Computed values

## KSF5 (Pnma, no. 62)
HSE06 hybrid DFT results
computed minimum vertical gap between the valence and conduction bands: 6.58 eV
computed fundamental gap including spin–orbit effects: 6.58 eV

## C10H13ClN3O3P (P-1)
HSE06 hybrid DFT results
computed minimum vertical gap between the valence and conduction bands: 4.16 eV
computed fundamental gap including spin–orbit effects: 4.14 eV

## BaLaAuS3 (Cmcm)
HSE06 hybrid DFT results
computed minimum vertical gap between the valence and conduction bands: 2.74 eV
computed fundamental gap including spin–orbit effects: 2.51 eV
computed smallest direct gap including spin–orbit coupling (SOC): 2.69 eV

## TlBiVBr6 (P-31c, no. 163)
HSE06 hybrid DFT results
computed minimum vertical gap between the valence and conduction bands: 3.04 eV
computed fundamental gap including spin–orbit effects: 2.05 eV

## Na2MgSi (P6_3/mmc, no. 194)
HSE06 hybrid DFT results
computed minimum vertical gap between the valence and conduction bands: 0.56 eV
computed fundamental gap including spin–orbit effects: 0.37 eV

## MgHg2S3 (Imm2, no. 44)
GW (G0W0 from r2SCAN) results
computed minimum vertical gap between the valence and conduction bands: 1.73 eV
spectral weight of the quasiparticle peak at the VBM: 0.74
quasiparticle renormalization factor Z at the CBM: 0.78
computed fundamental gap including spin–orbit effects: 1.71 eV
computed smallest direct gap including spin–orbit coupling (SOC): 1.71 eV

## Fr2ZrI6 (Fm-3m, no. 225)
HSE06 hybrid DFT results
computed minimum vertical gap between the valence and conduction bands: 2.67 eV
computed fundamental gap including spin–orbit effects: 2.41 eV
computed smallest direct gap including spin–orbit coupling (SOC): 2.45 eV

## Cs3Pb2Cl7 (I4/mmm, no. 139)
HSE06 hybrid DFT results
computed minimum vertical gap between the valence and conduction bands: 3.10 eV
computed fundamental gap including spin–orbit effects: 2.07 eV
computed smallest direct gap including spin–orbit coupling (SOC): 2.07 eV